amorphous indium zinc oxide with an atomic In:Zn ratio of 5:1, interstitial H (charge -1; with two electrons trapped on metals) by DFT (r2SCAN) (remark: not checked against measurements; a learned potential made the glass; with the core hole its sign may differ; most sites may ionize in a larger cell; some sites aren't minima in HSE06; most sites include a lasting rearrangement of the glass; most sites are probably less stable than at charge +1) => 1σ spread of the initial-state O 1s core-level shift over 29 defect sites, each averaged over O within 4 Å of the defect excluding hydroxyl O, referenced to the same atoms without the defect 0.09 eV
amorphous indium zinc oxide with an atomic In:Zn ratio of 1:1, interstitial H (charge -1; with two electrons trapped on metals) by DFT (r2SCAN) (remark: not checked against measurements; a learned potential made the glass; with the core hole its sign may differ; most sites may ionize in a larger cell; some sites aren't minima in HSE06; most sites include a lasting rearrangement of the glass; most sites are probably less stable than at charge +1) => 1σ spread of the initial-state O 1s core-level shift over 30 defect sites, each averaged over O within 4 Å of the defect excluding hydroxyl O, referenced to the same atoms without the defect 0.11 eV